Calculated properties

1. intermetallic PdIn3 [Cmcm, no. 63]: r2SCAN theoretical bandgap 0.00 eV
2. NaYMn2O6 [R32]: HSE06 theoretical bandgap 2.57 eV
3. antiperovskite InSm3N: r2SCAN (remark: 4f levels left out) theoretical bandgap 0.00 eV
4. Li2MnCl4 [Imma]: r2SCAN+U theoretical bandgap 4.31 eV
5. NaH2Cl [P63/mmc, no. 194]: HSE06 theoretical bandgap 6.48 eV
6. InBa3O4F [P-43m, no. 215]: HSE06 theoretical bandgap 4.21 eV
7. praseodymium magnesium palladium antimonide (PrMg2PdSb) [I4/mmm, no. 139]: r2SCAN (remark: 4f levels left out) theoretical bandgap 0.00 eV
8. MnFeC2O6 [P2/c, no. 13]: r2SCAN theoretical bandgap 1.18 eV
9. BiTlO2Br2 [Pmmn, no. 59]: HSE06 theoretical bandgap 1.79 eV
10. AgI8Br [P1, no. 1]: HSE06 theoretical bandgap 1.53 eV
11. intermetallic Ti4Mn3Cu [Im-3m, no. 229]: r2SCAN theoretical bandgap 0.00 eV
12. Li2WO4 [P2/c]: HSE06 theoretical bandgap 4.91 eV; vs measured: Li2WO4 (R-3): optical gap = 4.1 eV (direct-transition Tauc fit, Kubelka-Munk Tauc plot)